{"compound": "Ti3Cu4", "space_group": "I4/mmm", "system": "+0.75% uniaxial strain along [110]", "method": "DFT (PBEsol)", "magnetic moment [μB per atom]": 0.05}
{"compound": "HfPtSi", "space_group": "#189", "system": "lattice parameters set to TiPtSi values", "method": "HSE06 hybrid DFT", "calculated bandgap [eV]": 0.00}
{"compound": "Ir3Au", "space_group": "#123", "method": "SCAN", "remark": "doubtful: it includes the strain energy of another functional's geometry", "E_f [eV/atom]": 0.25}
{"compound": "Mg2GeO4", "space_group": "#122", "system": "+1.5% (001) biaxial strain", "method": "DD-r²SCANH", "calculated Eg^dir [eV]": 6.954, "observed": "Mg2GeO4 (spinel, Fd-3m): optical gap = 5.1 eV (film, spectroscopic ellipsometry)"}